ZrNi<sub>2</sub>Cu intermetallic (space group I4/mmm) | EAM (force field) | elastic constant C44 71.76 GPa | Poisson's ratio (Hill average) 0.364 | longitudinal speed of sound in a polycrystal 4.495 km/s | transverse speed of sound in a polycrystal 2.078 km/s | elastic Debye temperature 295.3 K